DFT results

## V-Cr-Rh compound V<sub>4</sub>CrRh (P6<sub>3</sub>/mmc, no. 194)
r2SCAN meta-GGA results
remark: the magnetic order is undecided
net magnetic moment μ: 0.08 μB per atom

## uranium rhenium oxide UReO<sub>6</sub> (P-3, no. 147)
r2SCAN+rVV10 results
net magnetic moment μ: 0.00 μB per atom

## Sb<sub>5</sub>B<sub>24</sub>O<sub>2</sub>N<sub>22</sub>Br<sub>6</sub>F (P1, no. 1)
r2SCAN+rVV10 results
net magnetic moment μ: 0.00 μB per atom

## TaWMn4AlSn (R3m)
r2SCAN+rVV10 results
net magnetic moment μ: 1.31 μB per atom

## NaFeOF<sub>2</sub> (P6<sub>3</sub>/mmc, no. 194)
r2SCAN+U results
net magnetic moment μ: 0.00 μB per atom

## V-Pd-Ag compound VPd<sub>6</sub>Ag (Fm-3m, no. 225)
r2SCAN meta-GGA results
net magnetic moment μ: 0.21 μB per atom

## NiSi<sub>2</sub>S<sub>5</sub> (Cmcm, no. 63)
r2SCAN+rVV10 results
net magnetic moment μ: 0.00 μB per atom

## yttrium nickel hafnium nitride Y<sub>3</sub>NiHfN<sub>5</sub> (Cm, no. 8)
r2SCAN meta-GGA results
net magnetic moment μ: 0.00 μB per atom

## tungsten boride W<sub>4</sub>B (Pmmn, no. 59)
r2SCAN meta-GGA results
net magnetic moment μ: 0.00 μB per atom

## indium sulfide InS (Pnnm, no. 58)
r2SCAN meta-GGA results
net magnetic moment μ: 0.00 μB per atom

## Sr<sub>2</sub>GeO<sub>3</sub> (P6<sub>3</sub>, no. 173)
r2SCAN meta-GGA results
net magnetic moment μ: 0.00 μB per atom

## niobium iron carbide NbFe<sub>2</sub>C<sub>2</sub> (P-3m1, no. 164)
r2SCAN meta-GGA results
net magnetic moment μ: 0.00 μB per atom

## tantalum platinum carbide Ta<sub>3</sub>Pt<sub>4</sub>C (Ama2, no. 40)
r2SCAN meta-GGA results
net magnetic moment μ: 0.00 μB per atom

## cobalt scandium selenide Co<sub>2</sub>Sc<sub>2</sub>Se<sub>5</sub> (R-3m, no. 166)
r2SCAN+rVV10 results
net magnetic moment μ: 0.00 μB per atom

## Ca-Mn-Au compound CaMn<sub>2</sub>Au<sub>4</sub> (I4/mmm, no. 139)
r2SCAN meta-GGA results
net magnetic moment μ: 0.00 μB per atom

## silver scandium zirconium telluride Ag<sub>3</sub>ScZrTe<sub>5</sub> (Cm, no. 8)
r2SCAN+rVV10 results
net magnetic moment μ: 0.00 μB per atom

## copper magnesium indium selenide CuMg<sub>2</sub>InSe<sub>4</sub> (Cm, no. 8)
r2SCAN+rVV10 results
net magnetic moment μ: 0.00 μB per atom

## Li2Co2Pt5Ga3 (P4/nmm)
r2SCAN meta-GGA results
remark: the magnetic order is undecided
net magnetic moment μ: 0.29 μB per atom

## iron aluminum silicide Fe<sub>5</sub>Al<sub>6</sub>Si<sub>2</sub> (I-43m, no. 217)
r2SCAN meta-GGA results
net magnetic moment μ: 0.00 μB per atom

## lanthanum arsenide La<sub>4</sub>As<sub>3</sub> (I-43d, no. 220)
r2SCAN+rVV10 results
net magnetic moment μ: 0.00 μB per atom

## manganese iron oxide Mn<sub>6</sub>Fe<sub>17</sub>O<sub>32</sub> (P2/m, no. 10)
r2SCAN+U results
net magnetic moment μ: 0.91 μB per atom

## nickel indium gallium oxide Ni<sub>2</sub>InGaO<sub>5</sub> (P-1, no. 2)
r2SCAN+U results
remark: the magnetic order is undecided
net magnetic moment μ: 0.22 μB per atom

## CrSi3 (C2/m)
r2SCAN meta-GGA results
remark: the magnetic order is undecided
net magnetic moment μ: 0.01 μB per atom

## lanthanum yttrium germanide La<sub>5</sub>YGe<sub>4</sub> (I-4, no. 82)
r2SCAN meta-GGA results
net magnetic moment μ: 0.00 μB per atom